{"formula": "Si4N5", "sg": "R-3, #148", "xc": "r²SCAN", "magnetic moment per atom [Bohr magnetons per atom]": 0.00}
{"formula": "sodium hafnate", "sg": "C2/m, #12", "xc": "r²SCAN", "mean atomic volume [Å^3/atom]": 12.2}
{"formula": "Cu2ZnSnTe2Se2", "sg": "C2, #5", "xc": "HSE", "computed minimum direct band gap [eV]": 0.60}
{"formula": "LuPaO4", "sg": "P4/mmm, #123", "xc": "r²SCAN", "crystal density [g/cm3]": 10.38, "decomposition energy (negative if stable) [meV atom⁻¹]": -126, "cohesive energy (E_coh) [eV/atom]": 7.66}
{"formula": "Cs2Na10Pt13Cu10", "sg": "C2/m, #12", "xc": "r²SCAN", "surface energy for the energetically favored orientation and termination [J m-2]": 0.03, "electron work function for the energetically most favorable surface orientation and termination [eV]": 1.06}
{"formula": "FeIn15P16", "sg": "I-43m, #217", "xc": "r2SCAN+rVV10", "max. atomic moment [μ_B]": 3.49, "J_s [T]": 0.00, "energy gain of the FM state over the most stable alternative spin configuration [meV per magnetic atom]": -18}
{"formula": "Pb3ZrTi2O9", "sg": "Pmm2", "xc": "r²SCAN", "formation energy per atom [eV/atom]": -2.60}
{"formula": "TlBO3 (10-14)", "sg": "R-3c, #167", "xc": "HSE06, as a correction to r2SCAN+rVV10", "IP (HSE06, most stable facet) [eV]": 7.92, "electron affinity χ calculated with HSE06 [eV]": 5.60}
{"formula": "SrScSb", "sg": "I4/mmm, #139", "xc": "r²SCAN", "B_0 [GPa]": 47}
{"formula": "Nb4O9(O2)", "sg": "P1, #1", "xc": "r²SCAN", "clamped-ion permittivity ε_∞ computed with the r2SCAN functional": 5.82}
{"formula": "ordered Hf2.5Ti8.5SbO24", "sg": "P1, #1", "xc": "HSE", "formation energy per atom [eV/atom]": -3.09}
{"formula": "Ti3NbC4", "sg": "Pm-3m", "xc": "r²SCAN", "magnetic moment per atom [Bohr magnetons per atom]": 0.00}
{"formula": "FeAlVO4", "sg": "Imma, #74", "xc": "r2SCAN+rVV10", "computed VBM–CBM gap [eV]": 0.00}
{"formula": "ordered LiTa0.5Nb0.5O2", "sg": "P-6m2, #187", "xc": "HSE", "computed minimum direct band gap [eV]": 2.24}
{"formula": "NbVO2(AsO4)2", "sg": "P4/n, #85", "xc": "r2SCAN+D4", "crystal density [g/cm3]": 4.53, "decomposition energy (negative if stable) [meV atom⁻¹]": 18}
{"formula": "CaCd3S4 (211)", "sg": "Pm-3m, #221", "xc": "r²SCAN", "surface energy [J m-2]": 0.65}